First-principles data

Task: estimate the HSE06 on r2SCAN geometries result for an O atom (bonded to 1 Ga and 3 Zn; 3.81 Å from the defect) at interstitial H (charge +1; as a hydroxyl; nearest metals Ga at 2.5 Å, Zn at 2.5 Å, Zn at 2.8 Å, Ga at 3.0 Å and Zn at 3.3 Å) in amorphous Ga-Zn mixed oxide with a molar Ga-to-Zn ratio of 1:2 (remark: such values missed their lab check; a learned potential made the glass; includes a lasting rearrangement of the glass).
Answer: oxygen-17 quadrupolar coupling C_Q 3.44 MHz

Q: What does HSE06 on r2SCAN geometries give for an O atom (bonded to 4 Zn; 2.85 Å from the defect) at two interstitial H from a split H2 (charge 0; as one H on metal and a hydroxyl; the metals nearest to either H are Zn at 1.7 Å, Zn at 1.8 Å, In at 2.7 Å, Zn at 2.7 Å and Zn at 2.7 Å) in amorphous InGaZnO_x (In/Ga/Zn molar ratio 5/1/6) (remark: such values missed their lab check; a learned potential made the glass)?
A: The oxygen-17 quadrupolar coupling C_Q is 1.98 MHz.